| formula | symmetry | system | functional | remark | lowest principal value of the saddle's elastic dipole less the ground state's orientation average (positive if it expands the crystal) [eV] | middle principal value of the saddle's elastic dipole less the ground state's orientation average (positive if it expands the crystal) [eV] | highest principal value of the saddle's elastic dipole less the ground state's orientation average (positive if it expands the crystal) [eV] |
|---|---|---|---|---|---|---|---|
| Mo | Im-3m | B migration by the interstitial mechanism, path: the lowest for long-range travel | r2SCAN | the same calculation in PBEsol missed its lab check | -10.6 | 6.8 | 6.8 |
| hcp Ru | P63/mmc | Cu migration by the vacancy mechanism, path: the lowest for long-range travel, on Ru's site, paired with a vacancy of Ru | RPBE | the same calculation in PBEsol missed its lab check | -1.0 | -0.1 | 11.0 |
| Rh | - | Rh-vacancy-assisted migration of Rh-site Cr, path: the lowest for long-range travel | r2SCAN | the same calculation in PBEsol missed its lab check | -0.5 | 0.7 | 10.6 |
| orthorhombic HfO2 | Pca21 | W hopping between interstitial positions, path: the lowest for long-range travel along one line, charge +2 | r2SCAN | not checked against measurements | -25.4 | 5.3 | 8.3 |